First-principles data

[HSE06 hybrid DFT] CuAu [P6/mmm]: lowest zone-centre optic mode frequency (negative when imaginary) = -47.52 cm-1
[r2SCAN+D3(BJ)] Bi4Sb2S3 [P-3m1], (0001)-plane biaxial strain: +2.25% (remark: without LO-TO splitting): highest optical phonon frequency at Γ = 211 cm-1
[HSE06 hybrid DFT] Mg2CdZnSe4 [Pmm2]: electron effective mass = 0.17 m_0
[SevenNet-0 (machine-learned potential)] TiRu2 [Fd-3m]: lowest zone-centre optic mode frequency (negative when imaginary) = -29.93 cm-1
[DFT (PBEsol)] HfZrVNi [P4mm]: volume per atom = 16 Å^3/atom
[mTASK] MnAl2Te4 [I-42m], [001], [110] shear strain component = +1.12%: highest spin magnetic moment among all atomic sites = 4.591 μ_B
[DFT (PBEsol)] Au2CrO2 [P-3m1], in the Ag2CrO2 lattice (remark: doubtful): DOS near EF (about ±0.2 eV) = 0.465 states/eV per atom
[r2SCAN meta-GGA] MgCdZnS3 [P3m1], (0001)-plane biaxial strain: -3.6%: ε⊥ (normal to the (0001) plane) = 2.711 %
[r2SCAN meta-GGA] Cs2PdH4 [I4/mmm]: volume per atom = 25 Å^3/atom
[MACE-MPA-0 (machine-learned potential)] Be5MgS4Te2 [P3m1]: ΔEf = -0.8 eV atom⁻¹
[AM05] Ba2Al7Ge [P-4m2]: calculated band gap = 0.0 eV
[BEEF-vdW] Li2SnGeS4 [Cm]: ΔEf = -0.9 eV atom⁻¹